DFT results

- C14H10Cl2N2O in No. 2: r2SCAN+rVV10 shifted to the HSE06 gap long-wavelength index of refraction 1.78, clamped-ion dielectric permittivity ε(∞) 3.18, index of refraction n for 589 nm light 1.83, Δn (long-wavelength limit) 0.136, birefringence at 589 nm 0.151, νd 20